DFT results

| compound | symmetry | case | theory | remark | result |
|---|---|---|---|---|---|
| C4H12F2CuN20 | P4nc | - | rVV10 | doubtful | harmonic average of the effective mass of holes over crystal directions 7.923 m_0 |
| hafnium oxide | Pnma | - | revTPSS | doubtful | harmonic average of the effective mass of holes over crystal directions 3.370 m_0 |
| iodine pentafluoride | Cmc21 | - | r2SCAN+D3(BJ) | doubtful: two programs disagree under rev-vdW-DF2 | harmonic average of the effective mass of holes over crystal directions 1.667 m_0 |
| tantalum pentoxide | C2/m | - | HSE06+D3(BJ) | doubtful | harmonic average of the effective mass of holes over crystal directions 2.077 m_0 |
| C18H15BrF3NO | P1 | - | r2SCAN+D3(BJ) | doubtful | harmonic average of the effective mass of holes over crystal directions 4.393 m_0 |
| PtSeBr | C2/m | - | rev-vdW-DF2 | doubtful: it relaxed to a cell whose proportions differ from the given one's by over 8% | harmonic average of the effective mass of holes over crystal directions 1.074 m_0 |
| C6H16I2N2Pd | C2/c | at 4 GPa | r²SCAN | doubtful | harmonic average of the effective mass of holes over crystal directions 1.597 m_0 |
| NbCs2O3F | I4mm | - | vdW-DF2 | - | harmonic average of the effective mass of holes over crystal directions 1.861 m_0 |
| C7H6As2 | P21 | - | DFT-LDA | doubtful | harmonic average of the effective mass of holes over crystal directions 2.794 m_0 |
| IrSbS | P21/c | - | GGA-PBEsol | - | harmonic average of the effective mass of holes over crystal directions 0.410 m_0 |
| CrCsSe2 | R-3m | - | GGA-PBEsol | - | harmonic average of the effective mass of holes over crystal directions 1.215 m_0; Voigt–Reuss–Hill shear modulus 28.35 GPa; Young's modulus (Voigt–Reuss–Hill average) 71.17 GPa; C11 88.69 GPa; C12 24.91 GPa; C13 29.45 GPa |
| tristrontium aluminate | I4/mmm | -2.4% biaxial strain in the (100) plane | r²SCAN | - | harmonic average of the effective mass of holes over crystal directions 1.090 m_0; strain energy 9.796 meV/atom; average in-plane stress (tensile positive) -5.114 GPa |